Simulation summary

Task: estimate the r2SCAN-D4/SMD//B3LYP-D4 result for the aqueous etch step in which HF breaks the Si-O bond in borosilicate glass modeled as the cluster SiF₃-OB(OH)₃⁻ (3 extra explicit H2O, [etchant] = 1 M, associative pathway) (remark: this method missed its lab check).
Answer: Gibbs free energy of the third intermediate (adduct) relative to the separated reactants at 25 °C -24.2 kJ/mol, ΔG for forming the fourth intermediate, an adduct, from the isolated reactants at 25 °C -21.2 kJ/mol, Gibbs free energy of the fifth transition state (Si–O bond cleavage) relative to the separated reactants at 25 °C -3.4 kJ/mol and Gibbs free energy of the product complex relative to the separated reactants at 25 °C -20.7 kJ/mol

Q: What does r2SCAN+rVV10 give for AlF₃/hydroxylated α-Al₂O₃(0001), bridging OH density 15.3 nm⁻² (not dissociated, surface concentration 0.73E14 cm-2) (remark: not checked against measurements; counts from the monomer, though the vapour can be largely dimers)?
A: The E_slab+ads − E_slab − E_ads,free is -2.88 eV.

Q: What does ωB97M-V/C-PCM//B3LYP-D4 with no outer waters and a literature proton hydration energy give for the aqueous equilibrium C4H4O5²⁻ ⇌ C4H3O5³⁻ + H⁺ (ligand, in any protonation state: L-malate) (remark: the same calculation in ωB97M-V/SMD missed its lab check)?
A: The acid dissociation exponent at 25 °C is 35.1.

Task: estimate the r2SCAN+rVV10 result for Ti-site co-substituted SrTiO₃ perovskite (1 Mg + 2 Ta, 8-f.u. cell) (stress-free P1 cell, most stable ordering found, pseudocubic frame with a ≤ b ≤ c) (remark: this method missed its lab check; the cell is polar, so this may be a frozen ferroelectric's response; its symmetry isn't settled; omits the quantum motion that keeps real SrTiO3 non-polar).
Answer: soft-mode frequency ωs in the a direction 59 cm⁻¹, ω_soft (E ∥ b) 59 cm⁻¹, c-axis soft-mode frequency 133 cm⁻¹, proportion of the ionic dielectric response along a arising from the soft phonon 0.14, soft-mode share of the b-axis lattice permittivity 0.50 and relative weight of the soft mode in the phonon part of the permittivity (E ∥ c) 0.21

Q: What does HISS give for an iridium interstitial in α-quartz silica (net spin moment: 0 μB for charge +3, 1 μB for charge +2, metastable defect configuration for charge +2) (remark: an unsure charge correction; this method missed its lab check)?
A: The (3+/2+) CTL above the VBM is 0.91 eV and the (3+/2+) CTL below the CBM is 8.06 eV.

Task: estimate the ωB97M-V/C-PCM//B3LYP-D4 result for HF-induced scission of the B–O bond of the anionic complex [BF₂(OH)-OH]⁻ in the aqueous phase (reactants plus 3 explicit H2O, etchant conc. 1 M, dissociative mechanism) (remark: this method missed its lab check; the change with temperature is unreliable; rough, as its top isn't a saddle).
Answer: log10 k (Eyring, per bond, k in s⁻¹, 80 °C, 1 M etchant) 2.9

Task: estimate the PBEsol + Boltzmann transport with a constant relaxation time result for rhombohedral intermetallic Na₂Li₅Sn₄ in R3̄m (r2SCAN-relaxed structure) (remark: the same calculation in r2SCAN missed its lab check on Hall coefficients for a constant mean free path; so anisotropic that a polycrystal's value can lie far from the mean).
Answer: ordinary Hall coefficient R0 at 295 K in a weak field parallel to a (negative for electron-like carriers) 2.06 ×10⁻¹⁰ m³/C, ordinary Hall resistivity per unit field ρH/B at 295 K for weak B along c (negative for electron-like conduction) -1.61 ×10⁻¹⁰ m³/C and low-field ordinary Hall constant at 295 K, averaged over field directions (positive if hole-like) 0.836 ×10⁻¹⁰ m³/C

Q: What does rev-vdW-DF2 give for As in place of one Si atom in the top plane of the Ru/Si-terminated CsCl-type RuSi(110) surface (remark: this method missed its lab check on pure metals)?
A: The formation energy of substitutional As at the Si site relative to AsH₃(g) − 3/2 H₂(g) and Si(s) is -0.69 eV and the segregation energy ΔE_seg referenced to a like site 4.2 Å beneath the surface (negative values favour this site) is -1.26 eV.

Q: What does rev-vdW-DF2 give for Pt vacancy in freestanding monolayer 1T-PtSe₂ (remark: an unsure charge correction; such values missed their lab check)?
A: The (−/2−) CTL above the VBM is 2.01 eV, the (−/2−) CTL below the CBM is -0.71 eV and the (-1/-2) charge transition level relative to the vacuum level is -3.85 eV.

Task: estimate the RPBE result for Mn impurity at the coincidence-matched Cu(111)/Ta(110) (bcc) heterointerface (area per solute 0.78 nm², surface cell ratio 14:10, relative rotation 10.2°, residual Ta strain 3.1% / -2.7%) (remark: the same calculation in r2SCAN missed its lab check; an idealized interface, with no sites tried inside the Ta; the conductor would break within itself first).
Answer: Rice-Wang ΔW_sep per solute, solute retained on the cleaved Cu surface (< 0 embrittling) 0.23 eV

Q: What does optB88-vdW//rev-vdW-DF2 give for the elementary step cyclo[C(CH(CH₃)₂)CH₂CH₂CH(CH₃)CH₂CH₂]* -> cyclo[C(CH(CH₃)₂)CH₂CH₂CH(CH₃)CH₂CH]* + H* on the Ru(0001) surface (remark: the same calculation in rev-vdW-DF2 missed its lab check)?
A: The reaction barrier measured from the adsorbed reactant is 0.54 eV.

Task: estimate the transition-state theory on optB88-vdW//r2SCAN+rVV10 (no better than guessing on published processes) result for the initial uptake of dichlorobis(cyclopentadienyl)hafnium with no inhibitor on adsorbate-free Cu(111) against model SiOCH (methylated a-SiO₂, 2.8 Si-bound CH₃ and 1.4 OH per square nanometre) (gas-phase precursor at a pressure of 10 Pa) (remark: r2SCAN+rVV10 missed its lab check on sticking probabilities; first steps on ideal surfaces, not a film's selectivity; one patch of a glass that a learned potential made; the limits are for a further step that takes 1 s or no time; the slab may have a lower form; this approach missed its lab check on selectivity; uptake on Cu(111) may be too high).
Answer: lower limit of the common logarithm of the Cu(111)-to-SiOCH uptake-rate ratio at 150 °C -7.3, lower limit of the common logarithm of the Cu(111)-to-SiOCH uptake-rate ratio at 250 °C -7.8, lower limit of the common logarithm of the Cu(111)-to-SiOCH uptake-rate ratio at 350 °C -6.5, log10(uptake rate on Cu(111) / uptake rate on SiOCH) at 150 °C, upper limit 0.0, log10(uptake rate on Cu(111) / uptake rate on SiOCH) at 250 °C, upper limit 0.3 and log10(uptake rate on Cu(111) / uptake rate on SiOCH) at 350 °C, upper limit 0.5

Task: estimate the harmonic transition-state theory on r2SCAN+rVV10//rev-vdW-DF2 result for the reaction Mo(PF3)6* → Mo(PF3)5* + PF3* on Si-terminated tetragonal MoSi2(112) precovered with 15.7 Si per nm² (A = 1.65 nm²) (remark: the same calculation in rev-vdW-DF2 missed its lab check on clean surfaces' barriers; the surface itself rearranges; the layer rearranges into a lower form than its reference; the search may have missed a lower arrangement of the layer; the layer is metastable).
Answer: log10 kf(200 °C) in s⁻¹ 1.8, log10 kf(300 °C) in s⁻¹ 3.8, log10 kf(400 °C) in s⁻¹ 5.2, log10 of the reverse rate constant in s⁻¹ at 300 °C, per site at unit coverages -1.8 and log10 of the reaction probability per incident gas molecule at 300 °C -5.0

Q: What does rev-vdW-DF2 give for the reaction SiClCH3* → SiCH3* + Cl* on Si-terminated NiSi2(111) (remark: not checked against measurements)?
A: The surface reaction energy ΔE, each adsorbate in its own cell is -0.25 eV.

Task: estimate the ωB97M-V//r2SCAN+rVV10 result for the reaction SiMe2(NMe2)2 → SiMe2(NMe2)* + NMe2* (SiMe2(NMe2)2 = bis(dimethylamino)dimethylsilane) on non-crystalline TiO₂ with 4.1 surface OH groups per square nanometer (supercell area of 1.46 nm²) (remark: not checked against measurements; one patch of a glass that a learned potential made).
Answer: reaction energy before product desorption, relative to the separated reactants, with the surface annealed -1.42 eV

Task: estimate the LAK on r2SCAN geometries result for an O atom (bonded to 4 In; 2.66 Å from the defect) at interstitial H (charge -1; as H on metal; nearest metals In at 1.9 Å, In at 2.0 Å, In at 2.9 Å, In at 3.0 Å and In at 3.2 Å) in a-In₂O₃ (remark: such values missed their lab check; a learned potential made the glass; usually not the lowest form at this charge; the sign means little, as η is near 1).
Answer: nuclear quadrupole coupling constant C_Q of ¹⁷O 1.76 MHz